DFT results

r2SCAN meta-GGA predicts that CSi$_{3}$Ge$_{4}$ (space group #156) has a density of states within about 0.2 eV of the Fermi level of 0.065 states/eV per atom.
DFT (PBEsol) predicts that Au7Cu (space group Fm-3m) (remark: without LO-TO splitting) has a highest zone-center phonon frequency of 169 cm⁻¹.
PET-OMat-S (machine-learned potential) predicts that HfCo$_{3}$ (space group #221) has a shear modulus (Hill average) of 57.63 GPa, a Young's modulus (Hill average) of 154.9 GPa, an elastic constant C11 of 199.3 GPa, an elastic constant C12 of 148.6 GPa, an elastic constant C44 of 98.97 GPa and a Poisson's ratio (Hill average) of 0.344.
r2SCAN meta-GGA predicts that Sr2Ir2AlSi (space group P4mm) has a density of states within about 0.4 eV of the Fermi level of 0.458 states/eV per atom.
HSE06 hybrid DFT gives AlB2-type HfB$_{2}$ (space group #191) (under uniaxial strain of +1.5% in the [11-20] direction) a lowest optical phonon at the zone centre (negative if imaginary) of 444.8 cm⁻¹.
HSE06 hybrid DFT predicts that MgY$_{3}$N (space group #221) has a calculated band gap of 0.0 eV.
PBEsol+DMFT gives SrPdF6 (space group Fm-3m) a largest lasting moment of a d shell in the paramagnet of 0.000 μB and a largest instantaneous moment of a d shell of 0.995 μB.
r2SCAN-L predicts that W$_{3}$Ir (space group #223) has a formation energy of 0.0 eV per atom.
SevenNet-0 (machine-learned potential) predicts that Ba2TlNbO6 (space group I4/m) has a volume of 16 Å³ per atom.
r2SCAN meta-GGA predicts that Rb$_{2}$V$_{2}$Br$_{5}$Cl (space group #38) (remark: not the ground state) has a lowest optical phonon at the zone centre (negative if imaginary) of 16.86 cm⁻¹.
MEAM (force field) predicts that rocksalt AlN (under uniaxial strain of +1.6% in the [111] direction) has an energy relative to the unstrained cell of 4.104 meV/atom and a uniaxial stress, positive in tension of 9.542 GPa.
HSE06 hybrid DFT gives Nb7Ir (space group I4/mmm) (on the lattice of V7Ir) a calculated band gap of 0.0 eV.